crystal; case; functional; remark; peak retarding force on the leaving fragment [eV/Å]; rise of the leaving fragment at the point of greatest force pulling it back [Å]
reconstructed clean monoclinic HfO2(001) in which each replaced O then gave way to 2 F, at 0.9 per nm²; recoil ejection of HfF from the surface, 23.85 eV recoil along the outward surface normal applied to HfF as a unit, bridging ligands included, 6 Hf-O and 1 F-Hf surface bonds, Hf 1.42 Å beneath the topmost atom, 1.06 nm² supercell, T = 0 K, single MD trajectory, fragment taken as the kicked atoms with any ligands carried along, less any that detached; r2SCAN molecular dynamics; -; 7.78; 0.59
hydroxylated α-Al2O3(0001), with 15.3 bridging OH per nm²; recoil ejection of Al from the surface, kick along the outward normal to the Al atom, which has 6 Al-O bonds to the surface and lies 1.76 Å below the highest atom, 1.37 nm² cell at 0 K, one trajectory after a recoil of 8.111 eV, the departing fragment being the kicked atoms with any ligands that hung on them, less any that have broken away; r2SCAN molecular dynamics; may be off, as the trajectory didn't conserve energy well; 7.46; 0.53